DFT results

NbWMo2S8 in P1, P at the S position (site 6 of 8), substituted fraction x = 1/16; vdW-DF-C09; DOS near E_F (about ±0.4 eV): 0.297 states/eV per atom
ReRu in P3m1; revPBE+SOC; DOS near E_F (about ±0.4 eV): 0.767 states/eV per atom
TaNbC2 in P-6m2; vdW-DF (remark: doubtful); DOS near E_F (about ±0.4 eV): 0.391 states/eV per atom
TaNbN2 in Cm, neutral Ta on the Nb site (site 2 of 2), 24-atom supercell; DFT-r2SCAN; DOS near E_F (about ±0.4 eV): 0.062 states/eV per atom
RuCuAl4 in I422; vdW-DF-cx; DOS near E_F (about ±0.4 eV): 0.483 states/eV per atom
3R-calcium disilicide in R-3m, ε_biaxial = -1.2%, strain plane (0001); DFT-PBE (remark: doubtful); DOS near E_F (about ±0.4 eV): 0.216 states/eV per atom
NbWSe3Te in P3m1; r2SCAN+D3(BJ)-ATM (remark: doubtful); DOS near E_F (about ±0.4 eV): 0.452 states/eV per atom
Ta3VZr4C4N4 in P3m1, Mo at the Ta position, substituted fraction x = 1/6; DFT-PBEsol; DOS near E_F (about ±0.4 eV): 0.604 states/eV per atom
LaPtInSi2 in Pmm2; DFT-PBEsol; DOS near E_F (about ±0.4 eV): 0.341 states/eV per atom
TiZrCN in R3m, Sn substituting for Ti, 25% Sn; AM05; DOS near E_F (about ±0.4 eV): 0.324 states/eV per atom
manganese diboride (MnB2) in P6/mmm, neutral vacancy on the Mn sublattice, 24-atom supercell; DFT-PBEsol; DOS near E_F (about ±0.4 eV): 0.322 states/eV per atom; spin polarization near the Fermi level: 19.09 %; total magnetic moment per cell: 3.643 μ_B; largest on-site spin moment: 2.247 μ_B
fluorite-type platinum dialuminide in Fm-3m, Sn at the Al position, substituted fraction x = 1/16; DFT-PBEsol; DOS near E_F (about ±0.4 eV): 0.382 states/eV per atom
infinite-layer CaCuO2, neutral vacancy on the O sublattice, 32-atom supercell; DFT-PBEsol; DOS near E_F (about ±0.4 eV): 0.171 states/eV per atom
lautite (CuAsS); r2SCAN+SOC; DOS near E_F (about ±0.4 eV): 0.072 states/eV per atom
CoCuSi4 in R-3m; DFT-r2SCAN; DOS near E_F (about ±0.4 eV): 0.261 states/eV per atom
Os4Cd3Si3 in C2/m, neutral vacancy on the Si sublattice (next to 2 Cd, 5 Os and 5 Si), 30-atom supercell; DFT-PBEsol; DOS near E_F (about ±0.4 eV): 0.676 states/eV per atom
dhcp aluminium, neutral single vacancy (site 2 of 2), 48-atom supercell; DFT (LDA) (remark: doubtful); DOS near E_F (about ±0.4 eV): 0.433 states/eV per atom
Nb3Se2S4 in P1; PBE+D3(BJ) (remark: doubtful); DOS near E_F (about ±0.4 eV): 0.691 states/eV per atom
ZrNi5 in F-43m; optB88-vdW (remark: doubtful); DOS near E_F (about ±0.4 eV): 1.038 states/eV per atom
Mg4P2Se in P4/mmm, Sb at the Se position, substituted fraction x = 1/4; DFT (LDA); DOS near E_F (about ±0.4 eV): 0.490 states/eV per atom
TiTaGe2Si2 in F222; DFT-PBEsol; DOS near E_F (about ±0.4 eV): 0.308 states/eV per atom
SnPbGe2 in Pm; DFT (LDA); DOS near E_F (about ±0.4 eV): 0.152 states/eV per atom; maximum phonon frequency at Γ (simulation cell): 250.6 cm-1
elemental silicon-II, neutral O at an interstitial site, 32-atom supercell; DFT-PBE (remark: doubtful: the k-mesh, or the interpolation on it, may be too coarse); DOS near E_F (about ±0.4 eV): 0.370 states/eV per atom
GePb2 in I-4m2, neutral Ge on the Pb site (next to 2 Ge and 2 Pb), 30-atom supercell; DFT-PBEsol; DOS near E_F (about ±0.4 eV): 0.285 states/eV per atom
SnPtSe4 in P-3m1, Sb substituting for Sn, 1 in 4; rVV10; DOS near E_F (about ±0.4 eV): 0.284 states/eV per atom
α-MgPd3; DFT-PBE (remark: doubtful); DOS near E_F (about ±0.4 eV): 0.717 states/eV per atom
WMo2 in P-3m1, Nb at the W position, 25% Nb doping, in-plane biaxial strain of +1.2%, (0001) orientation (pseudocubic {111}); WC; DOS near E_F (about ±0.4 eV): 0.569 states/eV per atom
MAX-phase Mo2GaC, neutral O at an interstitial site, 32-atom supercell; DFT-PBEsol; DOS near E_F (about ±0.4 eV): 0.547 states/eV per atom
Ag5SnPbO6 in P312, neutral O vacancy, 26-atom cell; DFT-PBE (remark: doubtful: the average over energy may be far from the value at the Fermi level itself, and can even change the other way); DOS near E_F (about ±0.4 eV): 0.125 states/eV per atom
Hf2MoWFe8 in P3m1; DFT-r2SCAN; DOS near E_F (about ±0.4 eV): 0.923 states/eV per atom; spin polarization near the Fermi level: 25.58 %; largest on-site spin moment: 2.466 μ_B
tetragonal zirconium trialuminide; LAK (remark: doubtful); DOS near E_F (about ±0.4 eV): 0.225 states/eV per atom
MgAl5 in P2/m; DFT-PBEsol; DOS near E_F (about ±0.4 eV): 0.381 states/eV per atom